DFT results

PET-OMat-S (machine-learned potential) gives Ti2FeIr2PdAl2 [#115] a volume of 14.1 Å³/atom.